trigonal Th3OsRhSb3 in No. 156; r2SCAN; shear modulus: 43 GPa; Young's modulus: 111 GPa
monoclinic GeOs2AsS2 in No. 8; r2SCAN; volume: 16.4 Å³ per atom
trigonal CaMgZnN2 in No. 156; DD-RSH-CAM with spin-orbit coupling; computed excess of the least direct gap over the band gap by DD-RSH-CAM: 0.00 eV
tetragonal LaTh2 in No. 139; PBEsol; resistivity at 300 K of a square wire 8 nm wide: 37.8 μΩ cm
Cs4MoO5 in I4; HSE06; computed least direct gap: 4.42 eV
monoclinic Nb2BeGe in No. 11; r2SCAN; volume: 14.9 Å³ per atom
RbPS2Cl2 in C2/c; HSE06; computed band gap: 3.38 eV
rhombohedral Ta6NbAl in No. 166; r2SCAN, from the Fermi surface; mean plasma frequency: 5.10 eV
cubic Tl2HfCl6 in No. 225; r2SCAN; energy of formation: -1.79 eV per atom
orthorhombic Li3Ba2BiTe3 in No. 25; r2SCAN+rVV10; width of the clear window above the lowest plasmon: 0.00 eV; width of the hyperbolic range of photon energy: 1.47 eV; chroma C*: 14; lightness L*: 48; redness a*: 13; yellowness b*: -5
B2 ThTe; PBEsol; phonon-limited resistivity at 300 K along the best direction: 6.70 μΩ cm; ratio of the highest to the lowest resistivity by direction: 1.00; phonon-limited resistivity at 77 K by Ziman's formula: 1.28 μΩ cm; rise of the phonon-limited resistivity with temperature at 300 K: 0.348 % per K; Drude lifetime of the electrons at 300 K: 39.0 fs; plasma energy in PBEsol: 4.32 eV
rhombohedral AuRhS2 in No. 166; r2SCAN; electronic permittivity: 12.39; lowest optical vibration at Γ: 85 cm⁻¹; highest vibration at Γ, with the longitudinal shift: 440 cm⁻¹